monoclinic ZrO2 (P21/c), Al_{Zr}–Ta_{Zr}, charge 0, atom: O with 1 Al at 2.02 Å, 1 Ta at 2.05 Å and 1 Zr at 2.15 Å, 2.0 Å from the defect | HSE06 ΔSCF on r²SCAN geometries (remark: such values missed their lab check) | ΔEB(O 1s) relative to the same site in the perfect lattice: 0.06 eV | O 1s core-level shift with respect to the site-averaged pristine bulk value: -0.19 eV